First-principles data

Q: What does GGA-PBEsol give for tetragonal Ga2LaRh2 in P4/nmm, #129?
A: The density is 8.74 g/cm³ and the states at Fermi level is 0.49 per eV per atom.

Q: What does r2SCAN meta-GGA give for tetragonal nickel orthotitanate in P4322, #95?
A: The density is 5.23 g/cm³, the energy above competing phases is 69 meV/atom and the cohesive energy is 5.65 eV/atom.

Task: estimate the a learned potential (on structures that it relaxed and DFT didn't) result for hexagonal Ba4O9Ta2 in P63/m, #176 (ion: Ag, by: interstitial, directions: 1).
Answer: migration barrier for interstitial Ag along the easiest path, by a learned potential 0.70 eV

Task: estimate the r2SCAN meta-GGA result for monoclinic C3TaTi5 in C2/m, #12.
Answer: magnetic moment 0.00 μB/atom